H$_{2}$SO$_{4}$-induced splitting of the Si–N bond in a water-solvated silicon nitride cluster (Si(NH$_{2}$)$_{3}$-NH$_{2}$), 3 extra explicit H2O, [preassociated etchant] = 1 M, associative mechanism by r2SCAN-D4/SMD//B3LYP-D4 (remark: this method missed its lab check) → ΔG(separated reactants → reactant complex) at 25 °C -52.8 kJ mol⁻¹, Gibbs free energy change at 25 °C from the separated reactants to transition state 1 (Si-O bond-forming step) -33.6 kJ mol⁻¹, relative Gibbs energy of the intermediate adduct (25 °C, separated reactants taken as zero) -104.9 kJ mol⁻¹, ΔG of TS2 vs. separated reactants (Si–N cleavage, 25 °C) -62.6 kJ mol⁻¹, ΔG of the product complex vs. separated reactants (25 °C) -149.2 kJ mol⁻¹
H$_{3}$PO$_{4}$-assisted hydrolysis of the Si–O bond in the SiO$_{2}$ cluster model SiF$_{3}$-OSi(OH)$_{3}$ in aqueous solution, 1 M etchant, 3 more waters treated explicitly, associative channel by ωB97M-V/SMD//B3LYP-D4 (remark: this method missed its lab check) → ΔG(separated reactants → reactant complex) at 25 °C 13.6 kJ mol⁻¹, relative Gibbs energy of intermediate 1 (adduct, 25 °C, separated reactants = 0) 11.4 kJ mol⁻¹, ΔG of TS2 vs. separated reactants (Si–O formation, 25 °C) 37.5 kJ mol⁻¹, Gibbs energy ΔG of the 2nd intermediate (addition complex) relative to the infinitely separated reactants at 25 °C 19.4 kJ mol⁻¹, Gibbs energy ΔG at 25 °C of the third intermediate (an adduct) referenced to infinitely separated reactants 30.6 kJ mol⁻¹, ΔG$_{TS4}$ relative to the sum of the isolated reactants (Si-O scission, T = 25 °C) 39.8 kJ mol⁻¹
H$_{3}$PO$_{4}$-induced splitting of SiF$_{3}$-OSi(OH)$_{2}$F (SiO$_{2}$ model cluster) at its Si–O bond under aqueous conditions, 1 M etchant, 3 more waters treated explicitly, associative channel by ωB97M-V/SMD//B3LYP-D4 (remark: this method missed its lab check) → ΔG(separated reactants → reactant complex) at 25 °C 15.1 kJ mol⁻¹, Gibbs free energy change at 25 °C from the separated reactants to transition state 1 (Si-O bond-forming step) 20.1 kJ mol⁻¹, relative Gibbs energy of intermediate 1 (adduct, 25 °C, separated reactants = 0) -1.5 kJ mol⁻¹, ΔG of TS2 vs. separated reactants (Si–O formation, 25 °C) 30.7 kJ mol⁻¹, Gibbs energy ΔG of the 2nd intermediate (addition complex) relative to the infinitely separated reactants at 25 °C 9.6 kJ mol⁻¹, Gibbs energy ΔG at 25 °C of the third intermediate (an adduct) referenced to infinitely separated reactants 29.6 kJ mol⁻¹
Sn-N bond-breaking reaction in wet etching of an oxidized tin nitride surface (modeled as the cluster Sn(OH)$_{3}$-NHSn(OH)$_{3}$) by aqueous HF$_{2}$⁻, with 3 extra explicit water molecules and 1 M etchant, route where the new group first attaches to the metal by ωB97M-V/C-PCM//B3LYP-D4 (remark: this method missed its lab check; includes the metal's uptake of water; the metal may hold too few waters; forms with a further bridge, which can be much lower, were left out) → ΔG(separated reactants → reactant complex) at 25 °C -114.0 kJ mol⁻¹, free energy of TS1 (Sn–F formation with H transfer) relative to the isolated reactants at 25 °C -100.5 kJ mol⁻¹, Gibbs free energy of the first intermediate (bond intact, new non-water ligand on the metal) relative to the separated reactants at 25 °C -147.1 kJ mol⁻¹, free energy of the Sn–F bond-forming/H-transfer transition state TS2 at 25 °C relative to the reactants at infinite separation -81.6 kJ mol⁻¹, ΔG(separated reactants → Int2) at 25 °C, with the bond still intact and a new ligand other than water on the metal -143.5 kJ mol⁻¹, Gibbs free energy change from the isolated reactants to transition state 3 (tin–nitrogen bond scission) at 25 °C -93.6 kJ mol⁻¹
the aqueous cleavage of the Si-N bond of Si(OH)3-NHSiH3 (a cluster model of silicon nitride) by water (helped by acetic acid), 3 further explicit waters, etchant at 1 mol/L, associative path by ωB97M-V/C-PCM//B3LYP-D4 (remark: this method missed its lab check) → ΔG(separated reactants → reactant complex) at 25 °C 14.6 kJ mol⁻¹, Gibbs free energy change at 25 °C from the separated reactants to transition state 1 (Si-O bond-forming step) 51.7 kJ mol⁻¹, relative Gibbs energy of intermediate 1 (adduct, 25 °C, separated reactants = 0) 31.3 kJ mol⁻¹, Gibbs energy ΔG of the 2nd intermediate (addition complex) relative to the infinitely separated reactants at 25 °C 22.1 kJ mol⁻¹, Gibbs free energy change from the isolated reactants to transition state 3 (silicon–nitrogen bond scission) at 25 °C 25.3 kJ mol⁻¹, ΔG of the product complex vs. separated reactants (25 °C) -16.8 kJ mol⁻¹
silicon nitride wet-etch step in which aqueous HF with H$_{3}$PO$_{4}$ breaks the Si-N bond of the model cluster Si(OH)$_{3}$-N(SiH$_{3}$)$_{2}$, 3 extra explicit H2O, [preassociated etchant] = 1 M, associative mechanism by PBE0-D3(BJ)/SMD//B3LYP-D4 (remark: this method missed its lab check) → ΔG(separated reactants → reactant complex) at 25 °C 12.9 kJ mol⁻¹, Gibbs free energy change at 25 °C from the separated reactants to transition state 1 (Si-F bond-forming step) 57.2 kJ mol⁻¹, relative Gibbs energy of intermediate 1 (adduct, 25 °C, separated reactants = 0) 37.0 kJ mol⁻¹, ΔG(TS2, 2 H transfers) vs. separated reactants at 25 °C 36.3 kJ mol⁻¹, Gibbs energy ΔG of the 2nd intermediate (addition complex) relative to the infinitely separated reactants at 25 °C 27.7 kJ mol⁻¹, ΔG(separated reactants → H-transfer TS3) at 25 °C 46.0 kJ mol⁻¹
solution-phase oxidation by HO$_{2}$⁻ of the Si–Si linkage in Si(SiH$_{3}$)F$_{2}$–SiH$_{3}$ (a cluster mimicking silicon, with water as solvent), extra explicit H2O: 3, etchant: 1 mol/L, reaction type: multistep oxidation by DLPNO-CCSD(T)/CBS//B3LYP-D4 plus ωB97M-V/SMD solvation (remark: this method missed its lab check) → ΔG(separated reactants → reactant complex) at 25 °C 26.8 kJ mol⁻¹, relative Gibbs energy of intermediate 1 (adduct, 25 °C, separated reactants = 0) 14.3 kJ mol⁻¹, Gibbs energy of the second transition state relative to the separated reactants (Si-O forms and Si-O breaks, 25 °C) 19.0 kJ/mol, Gibbs energy of the second intermediate relative to the separated reactants (with the bond whole, 25 °C) 14.9 kJ/mol, Gibbs energy of the third transition state relative to the separated reactants (Si-O forms and Si-O breaks, 25 °C) 23.1 kJ/mol, Gibbs energy ΔG at 25 °C of the third intermediate (an adduct) referenced to infinitely separated reactants -42.3 kJ mol⁻¹
reaction of H$_{3}$O⁺(aq) with the SiO$_{2}$ model cluster Si(OH)$_{3}$-OSiH$_{3}$ that hydrolyzes the Si–O bond, 1 further explicit water, etchant at 1 mol/L, associative path by DLPNO-CCSD(T)/CBS//B3LYP-D4 plus ωB97M-V/SMD solvation (remark: this method missed its lab check; with so few waters the separated reactants lie too high, so the etchant seems too reactive) → ΔG(separated reactants → reactant complex) at 25 °C 22.9 kJ mol⁻¹, relative Gibbs energy of the intermediate adduct (25 °C, separated reactants taken as zero) 77.0 kJ mol⁻¹, ΔG of the product complex vs. separated reactants (25 °C) 48.1 kJ mol⁻¹
the aqueous cleavage of the Si-Si bond of Si(OSiH3)(SiH3)2-SiH3 (a cluster model of silicon under its native oxide) by F⁻, 3 further explicit waters, etchant at 1 mol/L, associative path by r2SCAN-D4/SMD//B3LYP-D4 (remark: this method missed its lab check) → ΔG(separated reactants → reactant complex) at 25 °C 25.4 kJ mol⁻¹, Gibbs free energy change at 25 °C from the separated reactants to transition state 1 (Si-F bond-forming step) 51.7 kJ mol⁻¹, relative Gibbs energy of intermediate 1 (adduct, 25 °C, separated reactants = 0) 40.2 kJ mol⁻¹, Gibbs free energy of the second intermediate (bond cleaved, new group on the central atom) relative to the separated reactants at 25 °C 73.0 kJ mol⁻¹, G(TS3, 2 H transfers) − ΣG(isolated reactants) at 25 °C 84.8 kJ mol⁻¹, ΔG of the product complex vs. separated reactants (25 °C) -48.4 kJ mol⁻¹
aqueous cleavage of the Ga-O bond of [Ga(OH)3-OSi(OH)3]⁻ (a cluster model of a silicate of Ga) by acid hydrolysis with H3O⁺, 3 additional explicit water molecules, 1 M etchant, hydrolysis by ωB97M-V/SMD//B3LYP-D4 (remark: this method missed its lab check; includes the metal's uptake of water; the metal may hold too few waters; forms with a further bridge, which can be much lower, were left out) → ΔG(separated reactants → reactant complex) at 25 °C -24.9 kJ mol⁻¹, activation free energy ΔG‡ for breaking the Ga-O bond at 25 °C (referenced to infinitely separated reactants) 7.8 kJ mol⁻¹, ΔG of the product complex vs. separated reactants (25 °C) -6.8 kJ mol⁻¹
Si–N scission reaction between F⁻ and a water-solvated silicon nitride cluster (Si(NH$_{2}$)$_{2}$F-NHSiH$_{3}$), no further explicit waters, etchant at 1 mol/L, associative path by LC-ωPBE-D3(BJ)/SMD//B3LYP-D4 (remark: this method missed its lab check; with so few waters the separated reactants lie too high, so the etchant seems too reactive) → ΔG(separated reactants → reactant complex) at 25 °C 0.8 kJ mol⁻¹, Gibbs free energy change at 25 °C from the separated reactants to transition state 1 (Si-F bond-forming step) 21.6 kJ mol⁻¹, relative Gibbs energy of the intermediate adduct (25 °C, separated reactants taken as zero) -45.9 kJ mol⁻¹, ΔG of TS2 vs. separated reactants (Si–N cleavage, 25 °C) 90.7 kJ mol⁻¹, ΔG of the product complex vs. separated reactants (25 °C) 58.9 kJ mol⁻¹
breaking of the Y-O bond in a cluster model of Y$_{2}$O$_{3}$, YF$_{2}$(H$_{2}$O)-OY(OH)$_{2}$(H$_{2}$O), by aqueous H$_{2}$O$_{2}$ along a pathway that preserves the latter's O-O bond, with 3 extra explicit water molecules and 1 M etchant, route where the new group first attaches to the metal by ωB97M-V/C-PCM//B3LYP-D4 (remark: this method missed its lab check; includes the metal's uptake of water; the metal may hold too few waters; forms with a further bridge, which can be much lower, were left out) → ΔG(separated reactants → reactant complex) at 25 °C -82.4 kJ mol⁻¹, free energy of TS1 (Y–O formation with H transfer) relative to the isolated reactants at 25 °C -75.7 kJ mol⁻¹, free energy at 25 °C of the intermediate with the bond unbroken and a new non-aqua ligand on the metal centre, relative to the isolated reactants -149.2 kJ mol⁻¹, Gibbs energy of the second transition state relative to the separated reactants (Y-O forms and Y-O breaks, 25 °C) -97.2 kJ/mol, ΔG of the product complex vs. separated reactants (25 °C) -93.4 kJ mol⁻¹